Calculated properties

r2SCAN+D3(BJ) gives a neutral scandium vacancy (VSc) (next to 3 Se and 3 Te) in ScSbSe2Te [P1] (pure-element reservoirs, 30-atom supercell) a ΔEf of 4.87 eV.
r²SCAN predicts that SrPd3CuB [P6/mmm] has a density of states N(E) averaged over approximately EF ± 0.4 eV of 0.280 states/eV per atom.
r²SCAN gives Pb substituting for Ge (site 2 of 2) in SrCaRh2Ge2 [P4mm] (12.5% Pb) a density of states N(E) averaged over approximately EF ± 0.4 eV of 0.581 states/eV per atom.
AM05 predicts that iridium on the ruthenium site (IrRu) (14-fold site) in CaNb2Ru3 [P4/mmm] (1-in-12 replacement) (remark: doubtful: it includes the strain energy of another functional's geometry) has a substitution energy of -0.04 eV.